formula  symmetry  theory  result  measured
lautite (CuAsS)  -  r2SCAN meta-GGA  mass density 4.90 g/cc; formation energy with respect to competing phases -12 meV atom⁻¹; cohesive energy 3.48 eV/atom  CuAsS (lautite, Pna21): density 4.9 g/cm³
intermetallic Li₂MgPt  F-43m, no. 216  r2SCAN meta-GGA  mass density 6.38 g/cc; cohesive energy 3.18 eV/atom; density of states at the Fermi level 0.29 per eV per atom  -
intermetallic MoTcZn  I4mm, no. 107  r2SCAN meta-GGA  mass density 9.85 g/cc; formation energy with respect to competing phases 73 meV atom⁻¹; cohesive energy 4.45 eV/atom; density of states at the Fermi level 0.75 per eV per atom  -
Ba2Pb  Pnma  r2SCAN meta-GGA  mass density 5.88 g/cc; formation energy with respect to competing phases -90 meV atom⁻¹; cohesive energy 3.04 eV/atom  -